crystal & method & remark & reaction threshold energy from thermochemistry at 0 K [eV] \\
\hline
gas-phase ion-pair formation e⁻ + SiMe(SH) → SiMe⁺ + SH⁻ + e⁻ & PBE0-D3(BJ)//ωB97X-D3(BJ) & not checked against measurements & 8.68 \\